First-principles data

| Compound | Space group | System | Functional | Remark | Result |
|---|---|---|---|---|---|
| zinc-blende CSi | - | iron replacing silicon (FeSi), total magnetic moment 2 μB for q = +2 and 1 μB for q = +1 | HISS | the spin is unsure; such values missed their lab check | full width at half maximum of the emission band at 0 K for electron capture at charge +2 0.31 eV |
| hexagonal La$_{2}$O$_{3}$ | P$\bar{3}$m1 | carbon replacing lanthanum (CLa), total magnetic moment 0 μB for q = -1 and 1 μB for q = -2, metastable configuration at q = -1 | DD-r²SCAN | it has rearranged away from the named sites; one charge is never the lowest (negative U); the same atoms are lower as another defect; the host also self-traps holes; such values missed their lab check | full width at half maximum of the emission band at 0 K for hole capture at charge -2 0.56 eV |
| alpha-Al2O3 | R-3c | interstitial Ta, net spin 2 μB at charge -1 and 1 μB at charge -2, in a metastable form at charge -1 | HISS | one charge is never the lowest (negative U); such values missed their lab check | full width at half maximum of the emission band at 0 K for electron capture at charge -1 0.65 eV; full width at half maximum of the emission band at 0 K for hole capture at charge -2 0.66 eV |
| ordered Hf$_{0.5}$Zr$_{0.5}$O$_{2}$ | Pc | pair made of an oxygen monovacancy and silicon replacing hafnium (VO–SiHf), O site, CN = 2 Hf + 2 Zr, ⟨d⟩ = 2.19 Å, M = 1 μB (q = +1) and 0 μB (q = 0), metastable geometry for q = 0 | HSE06 | one charge is never the lowest (negative U); the host also self-traps holes; such values missed their lab check | full width at half maximum of the emission band at 0 K for hole capture at charge 0 0.49 eV |